Simulation summary

Calculations on an ultrathin sheet of BiSnSbS4 (2L, θ = 180°, S atop S) with DFT (LDA) (remark: doubtful) yield an IP of 5.94 eV.
Calculations on an ultrathin sheet of Cd2PCl with hybrid DFT (HSE06) (remark: doubtful) yield an IP of 4.85 eV.
Calculations on an ultrathin sheet of CdCl2 (cadmium chloride) (two stacked monolayers, same orientation, chlorine above deeper-lying chlorine) with HSE03 yield an IP of 8.77 eV.
With DFT (LDA), we obtain for a sheet of PtSSe (two layers, parallel, Se over Se) (remark: doubtful) an IP of 5.90 eV.
With PW91, we obtain for an ultrathin sheet of Sc2SeTe2 (remark: doubtful) an IP of 5.38 eV.
With PBE+D3(BJ), we obtain for an ultrathin sheet of SnSSe (2L, θ = 180°, S atop S) (remark: doubtful) an IP of 5.77 eV.
Calculations on an ultrathin sheet of PtS2 (platinum sulfide) with DFT-PBE yield an IP of 6.35 eV.
Calculations on an ultrathin sheet of PbBr2 (lead bromide) with optB88-vdW yield an IP of 7.25 eV.